With r2SCAN, we obtain for CoYGe (P63/mmc) (remark: doubtful: it relaxed to a cell whose proportions differ from the given one's by over 8%) a density of states within about 0.2 eV of the Fermi level of 0.933 states/eV per atom.
Calculations on Bi2Ga2In2AsSb (C2) with LDA yield a density of states within about 0.2 eV of the Fermi level of 0.057 states/eV per atom.